DFT results

Task: estimate the DFT (r2SCAN) result for a neutral Ca vacancy in Rb4CaBr6 (R-3c) (44-atom cell).
Answer: average nearest-neighbor outward relaxation at the defect site 0.137 Å and displacement d_max of the most displaced host atom 0.166 Å

Task: estimate the DFT (PBEsol) result for a neutral Ta vacancy (site 1 of 5) in Ta14WMo (P4/mmm) (32-atom cell).
Answer: density of electronic states g(E) within roughly 0.4 eV on either side of the Fermi level 1.143 states/eV per atom

Task: estimate the DFT (r2SCAN) result for neutral Cd on the Zn site (Cd_Zn) (next to 1 S and 3 Se) in Cd2SSe2Zn (P3m1) (36-atom simulation cell).
Answer: calculated maximum gap around the Fermi energy 1.134 eV and calculated ε(lowest unoccupied) − ε(highest occupied) 1.134 eV

Task: estimate the PET-OMat-S (machine-learned potential) result for Ag8Cr (I4/mmm).
Answer: atomic volume 18 Å^3/atom